DFT results

| Formula | System | Method | Remark | ⁹³Nb principal hyperfine coupling constant of smallest magnitude [MHz] | Intermediate-magnitude ⁹³Nb A-tensor eigenvalue [MHz] | Principal component of A(⁹³Nb) with the largest absolute value [MHz] | Core-polarization contribution to the ⁹³Nb isotropic hyperfine coupling constant [MHz] |
|---|---|---|---|---|---|---|---|
| m-hafnium(IV) oxide | Nb–vacancy defect pair (Nb_{Hf}–v_{O}), charge 0, spin 1/2, on the O site with 4 Hf at a mean 2.20 Å, about C1 symmetry, nucleus: Nb with 6 O at 2.04 to 2.24 Å, part of the defect and with the most spin | HSE06 | transition-metal guests' couplings missed their lab check; much of the isotropic part may be the PAW potential's error; the PAW potential put a test molecule's isotropic part far off; the orbital term is left out, and may be large | -64.4 | -99.2 | -359 | -46.0 |